First-principles data

[PBEsol+D3(BJ)] ordered Al0.5In0.5N in P4/mmm (remark: doubtful: it includes the strain energy of another functional's geometry): E_mix (ref. InN and AlN, both Fm-3m) = 279.8 meV/atom
[HSE06] ordered Al0.25In0.75N in Pm-3m (remark: doubtful: the cell and its end members may not have kept one structure): E_mix (ref. InN and AlN, both Fm-3m) = 200.5 meV/atom